With DD-PBE0 on HSE06 geometries, we obtain for Sr_Al in w-aluminum nitride (charge 0, spin 1/2, about Cs symmetry, nucleus: Al with 4 N at 1.85 to 1.90 Å, 1.9 Å from the atom with the most spin, mean of 2 alike) (remark: the isotropic part lacks core polarization) a ²⁷Al isotropic hyperfine coupling constant of -25.7 MHz and a ²⁷Al anisotropic hyperfine constant b (A∥ = a + 2b) of 0.69 MHz. Calculations on BAs:Be (F-43m, [Be] = 2.3×10²¹ cm⁻³, 6.25% of the B sublattice) (periodic array of neutral dopants, at the undoped r2SCAN lattice, no spin-orbit coupling) with HSE06 on r²SCAN geometries (remark: this method missed its lab check) yield an optical m* for p-type carriers of 0.379 m_0 and a ħω_p of 2.88 eV. With CCSD(T)//ωB97X-D3(BJ), we obtain for the gas-phase dissociative electron attachment e⁻ + LaCl2(OtBu) → LaCl2 + OtBu⁻ (remark: not checked against measurements) a 0 K thermochemical limit for the reaction of 3.34 eV. With hybrid DFT (HSE06), we obtain for the (Sn_Hf + Sn_Hf) complex in monoclinic hafnium oxide [P21/c] (charge +1, spin 1/2, about C1 symmetry, nucleus: O with 3 Hf at 2.03 to 2.16 Å, 2.83 Å from the atom with the most spin) a ¹⁷O principal hyperfine coupling constant (smallest in magnitude) of 1.03 MHz, a ¹⁷O principal hyperfine coupling constant (middle by magnitude) of 1.41 MHz, an oxygen-17 hyperfine interaction tensor eigenvalue farthest from zero of -21.8 MHz and a core spin-polarisation contribution to A_iso(¹⁷O) of 6.41 MHz.